With DFT-r2SCAN, we obtain for a Ga dangling bond (backed by three N) near the interface of Si3N4 on the polar faces of Al0.25Ga0.75N (0.6 Å into the Al0.25Ga0.75N from interface 1, the metal face, (0001), of Al0.25Ga0.75N against Si3N4, Fermi level at the VBM of Al0.25Ga0.75N, against H2 molecules) (remark: one site in one model; the defect moves or rebonds away from this site; not checked against measurements) a formation energy from the H-passivated site (charge -1) of 3.04 eV.

With ωB97M-V//ωB97X-D3(BJ), we obtain for the gas-phase fragmentation [CHClBrI]⁺ (rearranged structure) → [CClBrI]⁺ + H (remark: not checked against measurements) a dissociation energy at 0 K of 2.11 eV.

With DFT-r2SCAN, we obtain for F-43m GaAs containing 8.1×10²⁰ cm⁻³ of Te_As defects (3.7% of As sites) (periodically doped with neutral impurities, r2SCAN cell parameters from before doping) (remark: the same calculation in HSE06 missed its lab check) a change from spin-orbit coupling in the optical effective mass (undoped host with as many electrons in rigid bands) of 0.0 %.

With DFT-PBEsol, we obtain for tetragonal AlZr$_{2}$ (I4/mcm) (remark: not checked against measurements) a squared Drude plasma energy (along a) of 10.9 eV² and a squared Drude plasma energy (along c) of 19.0 eV².

With DFT-r2SCAN, we obtain for an O atom (bonded to 1 In, 2 Ga and 1 Zn; 3.15 Å from the defect) at interstitial H (charge -1; as H on metal; nearest metals Zn at 1.7 Å, Zn at 1.7 Å, Ga at 2.5 Å, Zn at 3.0 Å and Ga at 3.2 Å) in non-crystalline In–Ga–Zn oxide with [In]:[Ga]:[Zn] = 1:1:2 (remark: such values missed their lab check; a learned potential made the glass; usually not the lowest form at this charge) a quadrupole coupling C_Q of ¹⁷O of -2.57 MHz and a field-gradient asymmetry η of 0.55.

Calculations on the gas-phase reaction W(OEt)6 → WH(OEt)5 + MeCHO with transition-state theory on ωB97M-V//PBE0-D3(BJ) (remark: not checked against measurements) yield a log10 of the high-pressure rate constant in s⁻¹ (200 °C) of -12.1, a log10 of the high-pressure rate constant in s⁻¹ (300 °C) of -7.7 and a log10 of the high-pressure rate constant in s⁻¹ (400 °C) of -4.6.

With HSE06-D3(BJ)//r²SCAN+rVV10, we obtain for triethylaluminium adsorbed on methylated amorphous SiO$_{2}$ with 2.8 × 10¹⁴ Si-CH$_{3}$/cm² and 1.4 × 10¹⁴ OH/cm² (SiOCH model) (1.45 nm² periodic slab model) (remark: not checked against measurements; one patch of a glass that a learned potential made; the slab may have a lower form) a molecular adsorption energy (negative if bound) of -1.16 eV.

With LAK with a full core hole on r²SCAN geometries, we obtain for an O atom (neighbours Ga at 1.84 Å (which has 5 O), In at 2.10 Å (5 O), In at 2.15 Å (6 O)) in a-InGaZnO$_{4}$ (low density, 5.53 g/cc) (quenched sample no. 2, free of defects, convolved with a 1 eV broadening function, energies calibrated on the observed peak of ZnO) (remark: such values missed their lab check; a learned potential made the glass) a peak energy of the O K-edge absorption (5th of 5 peaks) of 547.0 eV.

Calculations on the etch step (*Si)2(*SiF)SiF + HF(g) → (*Si)2SiF2 + *SiHF (HF breaking the Si-Si dimer bond; biaxially strained by +2%) on Si(100)-(2×1), with one F on each dimer atom (1.23 nm² cell) with transition-state theory on HSE06-D3(BJ)//r²SCAN+rVV10 (remark: r2SCAN+rVV10 missed its lab check on barriers) yield a log10 of the rate of crossing the barrier in s⁻¹ (from the gas at 1 Torr, per free site, 25 °C) of -17.6, a log10 of the rate of crossing the barrier in s⁻¹ (from the gas at 1 Torr, per free site, 250 °C) of -8.7, a log10 of the rate of crossing the barrier in s⁻¹ (from the gas at 1 Torr, per free site, 600 °C) of -3.8, a log10 of the rate constant of crossing the barrier in s⁻¹ (from the adsorbed state, 25 °C) of -11.3 and a log10 of the rate constant of crossing the barrier in s⁻¹ (from the adsorbed state, 250 °C) of -1.1.

Calculations on interstitial Bi in amorphous WN (initially placed in the largest voids and relaxed, averaged over sites) with DFT-r2SCAN (remark: a learned potential made the glass) yield a Bader charge of Bi (at rest) of 0.32 e, a Bader volume of Bi (at rest) of 22.9 Å³, a magnetic moment of Bi (at rest) of 0.0 μB and a distance from Bi to its nearest atom (at rest) of 2.71 Å.

Calculations on atomic H adsorbed on bare Cu(111) (coverage 1.14 per nm²) with RPBE (remark: the same calculation in r2SCAN+rVV10 missed its lab check) yield an adsorption energy (negative if bound) of -2.37 eV and an adsorption energy (against half a free H2 molecule) of -0.09 eV.

With DFT-HSE06, we obtain for a $\mathrm{As_{Si}}$-$\mathrm{V_{Si}}$ pair in 4H-silicon carbide (4H polytype, charge -1, spin 1, on the quasi-cubic site of Si and the quasi-cubic site of Si, about C1 symmetry, nucleus: Si with 4 C at 1.83 to 1.90 Å, 4.92 Å from the atom with the most spin) (remark: the isotropic part lacks core polarization) a principal ²⁹Si hyperfine value (smallest in size) of 16.6 MHz, a principal ²⁹Si hyperfine value (middle in size) of 16.9 MHz and a principal ²⁹Si hyperfine value (largest in size) of 17.4 MHz.

With PBEsol ΔSCF on r²SCAN+rVV10 geometries, we obtain for a Mo atom (in MoO2; bonded to 2 O, and to 2 O of the surface) of the adsorbed product of the step MoO2Cl* → MoO2* + Cl* (earlier: MoO2Cl2 dissociates at its bond to Cl) on bare (101) surface of anatase TiO$_{2}$ (at a coverage of 0.86/nm²) (remark: its lab check passed, but had no case like this; its calibration, in a metal, may not carry over; the product may have lower forms; functionals disagree widely; less sure for a transition metal in a compound) a core-level Mo 3d5/2 binding energy (from the vacuum level of the adsorbate-free surface, calibrated to one measured line) of 237.02 eV.

Calculations on methanethiol adsorbed on amorphous Al$_{2}$O$_{3}$ surface with an OH density of 7.2 nm⁻² (1.11 nm² periodic slab model) with rev-vdW-DF2//r²SCAN+rVV10 (remark: not checked against measurements; one patch of a glass that a learned potential made; the slab has a lower form) yield a molecular adsorption energy (negative if bound) of -0.73 eV.

Calculations on an ordered alloy with Sn substituting for 1 of 8 Ge atoms in germanium (Ge) (Fd$\bar{3}$m) (charge-neutral Ge$_{7}$Sn cell with P$\bar{4}$3m symmetry, under [111] uniaxial tensile stress, remaining stresses zero) with RPBE (remark: not checked against measurements; earlier instabilities weren't tested) yield an ideal tensile strength (first peak of the true stress) of 9.69 GPa, an engineering tensile strain at the peak stress of 16.2 % and a change in the ideal tensile strength from the pure host's of -10.9 %.

Calculations on a Ga atom (bonded to 5 O at 1.86 to 2.27 Å) in a-InGaO (In:Ga = 2:1) (quenched, defect-free, sample ID 2) with r²SCAN with semicore states (remark: such values missed their lab check; a learned potential made the glass) yield a quadrupole coupling C_Q of ⁷¹Ga of -17.2 MHz.

With LC-ωPBE-D3(BJ)/SMD//B3LYP-D4 with no outer waters and a literature proton hydration energy, we obtain for the aqueous half-reaction [SnF(OH)3(H2O)2] + 2 e⁻ ⇌ [SnF(OH)3]²⁻ + 2 H2O (remark: the same calculation in ωB97M-V/SMD missed its lab check; the method's mean absolute error on like measurements is 0.44 V) a standard reduction potential vs SHE of -0.73 V.

With PBE0-D3(BJ)/SMD//B3LYP-D4, we obtain for the aqueous reaction HCl + Si(OH)3(NHSiH3) → SiH3(NH2) + SiCl(OH)3 (undissociated molecules at 1 mol/L in pure water, no explicit solvent) (remark: checked against only a few measurements) a Gibbs energy of reaction at 25 °C of -30.5 kJ/mol.

With optB88-vdW//rev-vdW-DF2, we obtain for the surface reaction CH$_{3}$(a) → CH$_{2}$(a) + H(a) on Rh(111) with CH$_{3}$ preadsorbed at 6.0 nm⁻² (periodic surface cell of 1.01 square nanometres) (remark: not checked against measurements; the search may have missed a lower arrangement of the layer) a reaction energy (each species adsorbed separately) of -0.26 eV.

With DFT-HSE06, we obtain for P on Hf's site in monoclinic HfO2 (P21/c) (charge 0, spin 1/2, about C1 symmetry) (remark: this charge is never the stable one) a net spin on all the Hf atoms of 0.01 electrons, a net spin on all the O atoms of 0.42 electrons and a net spin on all the P atoms of 0.56 electrons.

Calculations on 2H-phase WSe$_{2}$ (P63/mmc) with 12.5% substitution of Ta for W (dopant density 2.0×10²¹ cm⁻³) (ordered uncharged dopants in a bulk layered crystal, r2SCAN+rVV10-optimized lattice of the undoped material, spin-orbit effects ignored) with LAK on r²SCAN+rVV10 geometries (remark: the same calculation in HSE06 missed its lab check; the sampled k-points may miss some valleys) yield an optical effective mass (undoped host with as many holes in jellium) of 0.886 m_e and a unscreened plasma energy (undoped host with as many holes in jellium) of 1.77 eV.

Calculations on an adlayer of CH on Co(0001) (0.85 nm² cell) with optB88-vdW//rev-vdW-DF2 (remark: not checked against measurements) yield a mean formation energy per adsorbate (18.8 per nm², against CH4(g) and H2(g)) of 1.47 eV.

Calculations on the reaction [C6H13S]* + HfCl4 → Cl* + [C6H13S]HfCl3 at a full inhibitor layer of hexanethiol (bound by HexSH → C6H13S* + ½ H2; 5.7 per nm²) on clean ruthenium (0001) surface (1.57 nm² periodic slab model) with optB88-vdW//r²SCAN+rVV10 (remark: not checked against measurements; the separated products may be too high) yield a reaction energy (from the separated reactants to the separated products) of 2.08 eV.

With DD-PBE0, we obtain for a peroxide defect (q = +2) formed by hole self-trapping in amorphous In-Zn oxide with In:Zn = 1:5 (average for sites at the top of the valence band) (remark: a learned potential made the glass; not checked against measurements, and a related check on crystals missed) a transition level below conduction band (+2/0) of 1.72 eV and a transition level above valence band (+2/0) of 1.04 eV.